Computed values

Q: What does B3LYP-D4/C-PCM give for TS1 for Mo-O cleavage of MoO₂(OH)-OMoO₂OH (MoO₃ cluster model) by aqueous F⁻ (no further explicit waters, etchant at 1 mol/L, a path on which the metal first binds the new group; at this point: Mo-F forms and H transfer)?
A: The Mo-O distance (bond to the leaving group) is 1.901 Å, the magnitude of the imaginary frequency is 492 cm-1, the Mo-F distance (forming bond) is 2.415 Å and the angle between the forming bond and the bond to the leaving group is 80 degrees.